First-principles data

Calculations on FeGa3 [P42/mnm] (+1.5% uniaxial strain along [100]) with HSE06 yield a theoretical smallest valence-to-conduction band gap at the same k-point of 1.536 eV, a ΔE vs. the undeformed cell of 1.720 meV/atom and a longitudinal stress in uniaxial tension (+) or compression (−) of 2.733 GPa.